Calculated properties

RPBE on r2SCAN geometries predicts that Mn_Ir at the ISF on the (111) plane in cubic iridium (Fm-3m, #225) (remark: not checked against measurements) has a segregation energy at the site closest to the fault plane (negative = bound) of -0.193 eV. HSE06 on r2SCAN geometries predicts that interstitial Cu at the (110) antiphase boundary in cubic indium monoarsenide (F-43m, #216) (after in-plane rigid-body translation from the ideal configuration, in the +1 charge state) (remark: not checked against measurements) has a segregation energy at the lowest-energy site in the fault (negative = bound) of -0.046 eV. PBEsol on r2SCAN geometries predicts that substitutional Hf on the Cu site at the (111) extrinsic stacking fault in cubic copper (Fm-3m, #225) (remark: not checked against measurements) has a segregation energy at the site closest to the fault plane (negative = bound) of -0.058 eV. DFT (r2SCAN) predicts that Fe_B at the ISF on the (111) plane in cubic boron nitride (F-43m, #216) (net charge 0 e) (remark: not checked against measurements; the reference site may not be converged; the guest's magnetic state differs between sites) has a segregation energy at the site closest to the fault plane (negative = bound) of -0.125 eV, a minimum segregation energy among sites near the fault, negative if attractive of -0.188 eV and a Δγ per 1% of sites (dilute random solution estimate) of 1.8 mJ/m². PBEsol on r2SCAN geometries gives magnesium on an aluminum site at an antiphase domain boundary lying on (110) in cubic nickel monoaluminide (Pm-3m, #221) (shift vector 1/2[1-11], laterally offset from the ideal fault structure) (remark: not checked against measurements) a segregation energy at the site closest to the fault plane (negative = bound) of 0.018 eV and a minimum segregation energy among sites near the fault, negative if attractive of 0.007 eV. r2SCAN (VASP) gives Ge-site Bi substitution at the I3 (T2) fault lying in the (0001) plane of hexagonal germanium (P63/mmc, #194) (net charge +1 e) (remark: not checked against measurements) a segregation energy at the site closest to the fault plane (negative = bound) of -0.003 eV. RPBE on r2SCAN geometries gives substitutional Sn solute on the Os site at the (0001) deformation fault (I2) in hexagonal osmium (P63/mmc, #194) (remark: not checked against measurements; the reference site may not be converged) a segregation energy at the site closest to the fault plane (negative = bound) of -0.945 eV. RPBE on r2SCAN geometries gives fluorine on the nitrogen sublattice at the γus configuration for (110) slip by 1/2[1-10] in cubic titanium(III) nitride (Fm-3m, #225) (remark: not checked against measurements; the reference site may not be converged) a segregation energy at the site closest to the fault plane (negative = bound) of -0.560 eV. r2SCAN (VASP) gives Si on P's site at the intrinsic stacking fault on (111) in AlP (F-43m) (charge -1) (remark: not checked against measurements; uncertain by about 0.005 eV from the potential step across the fault) a dopant segregation energy at the site closest to the fault plane, taken from the side of the polar fault with the lower dopant energy, negative values meaning segregation is favored of 0.013 eV and a minimum segregation energy over sites near the planar fault, for the side of the polar fault on which the defect has the lower energy, negative if bound to the fault of -0.009 eV. r2SCAN (VASP) predicts that Se_Ag at the (111) CTB in cubic metallic silver (Fm-3m, #225) (remark: not checked against measurements) has a segregation energy at the site closest to the fault plane (negative = bound) of -0.026 eV. DFT (r2SCAN) predicts that Ga on W's site at the stacking fault on (110) in WSi2 (I4/mmm) (with a shift of 1/4[1-11]) (remark: not checked against measurements) has a segregation energy at the site closest to the fault plane (negative = bound) of -0.104 eV and a minimum segregation energy among sites near the fault, negative if attractive of -0.309 eV. HSE06 on r2SCAN geometries gives Mg_Al at the ISF on the (111) plane in cubic aluminium arsenide (F-43m, #216) (net charge -1 e) (remark: not checked against measurements) a dopant segregation energy at the site closest to the fault plane, taken from the side of the polar fault with the lower dopant energy, negative values meaning segregation is favored of -0.011 eV and a minimum segregation energy over sites near the planar fault, for the side of the polar fault on which the defect has the lower energy, negative if bound to the fault of -0.019 eV. RPBE on r2SCAN geometries predicts that Sc solute atom at an Ru lattice site near the I1 SF on (0001) of hexagonal elemental ruthenium (P63/mmc, #194) (remark: not checked against measurements; the reference site may not be converged) has a segregation energy at the site closest to the fault plane (negative = bound) of -0.360 eV. r2SCAN+rVV10 on rescaled rev-vdW-DF2 geometries gives the Si-terminated IrSi(011) slab with one Cl atom substituted for Si in its uppermost atomic plane (off-site relaxation of Cl, indices for a cell with b < a < c) (remark: the same calculation in rev-vdW-DF2 missed its lab check on pure metals; reference state: a whole plane shifted sideways, so it may depend on the slab's size) a seg. energy (ref. like site at depth 4.5 Å, negative favors this site) of -3.14 eV. PBEsol on r2SCAN geometries predicts that interstitial Na at the I2 stacking fault on (0001) in GaN (P63mc) (charge +1) (remark: not checked against measurements) has a minimum segregation energy over sites in the planar fault, for the side of the polar fault on which the defect has the lower energy, negative if bound to the fault of 0.902 eV and a minimum segregation energy over sites near the planar fault, for the side of the polar fault on which the defect has the lower energy, negative if bound to the fault of 0.012 eV. PBEsol on r2SCAN geometries predicts that Ir on W's site at the top of the slip by 1/2[1-11] on (110) in W (Im-3m) (remark: not checked against measurements) has a segregation energy at the site closest to the fault plane (negative = bound) of -1.041 eV. PBEsol on rescaled r2SCAN geometries (VASP) predicts that interstitial Na at the (110) antiphase boundary in cubic gallium monophosphide (F-43m, #216) (after in-plane rigid-body translation from the ideal configuration, in the +1 charge state) (remark: not checked against measurements) has a segregation energy at the lowest-energy site in the fault (negative = bound) of -0.010 eV and a minimum segregation energy among sites near the fault, negative if attractive of -0.098 eV. RPBE on r2SCAN geometries predicts that Hf_Rh at the ISF on the (111) plane in cubic elemental rhodium (Fm-3m, #225) (remark: not checked against measurements) has a segregation energy at the site closest to the fault plane (negative = bound) of -0.170 eV. r2SCAN+rVV10 on rescaled rev-vdW-DF2 geometries gives S substituting for one Cu atom at a depth of 1.0 Å in Al-terminated θ-CuAl2(001) (S displaced from the lattice site after relaxation) (remark: the same calculation in rev-vdW-DF2 missed its lab check on pure metals; reference state: a host atom moved far off its site) a seg. energy (ref. like site at depth 3.5 Å, negative favors this site) of -2.73 eV. DFT (r2SCAN) gives copper on a ruthenium site at an antiphase domain boundary lying on (112) in cubic ruthenium monoaluminide (Pm-3m, #221) (shift vector 1/2[11-1], laterally offset from the ideal fault structure) (remark: not checked against measurements) a segregation energy at the site closest to the fault plane (negative = bound) of 0.169 eV. RPBE on rescaled rev-vdW-DF2 geometries gives a single W-for-Ni substitution in the outermost atomic layer of the Ni-terminated (100) facet of δ-Ni2Si (cell edges b₀ < a₀ < c₀) (remark: the same calculation in rev-vdW-DF2 missed its lab check on pure metals; run without spin, though it may be magnetic) a seg. energy (ref. like site at depth 4.4 Å, negative favors this site) of 1.07 eV. r2SCAN+rVV10 on rescaled rev-vdW-DF2 geometries predicts that Hf in place of one Ti atom in the top plane of the Ti(0001) surface (remark: the same calculation in rev-vdW-DF2 missed its lab check on pure metals; magnetic, but relaxed without spin; reference state: magnetic, but relaxed without spin) has a seg. energy (ref. like site at depth 4.5 Å, negative favors this site) of -0.14 eV. BEEF-vdW on rescaled rev-vdW-DF2 geometries predicts that a single B-for-Nb substitution 1.2 Å under the terminating Si plane of NbSi2(10-12) (B displaced from the lattice site after relaxation) (remark: the same calculation in rev-vdW-DF2 missed its lab check on pure metals; metastable, as the impurity lies lower away from the site; reference state: metastable, as the impurity lies lower away from the site) has a seg. energy (ref. like site at depth 4.1 Å, negative favors this site) of -1.65 eV. DFT (r2SCAN) gives scandium on the titanium sublattice at the (001) stacking fault in orthorhombic titanium disilicide (Fddd, #70) (displacement vector 1/4[110], lattice parameters b < a < c) (remark: not checked against measurements) a segregation energy at the site closest to the fault plane (negative = bound) of -0.025 eV and a minimum segregation energy among sites near the fault, negative if attractive of -0.051 eV.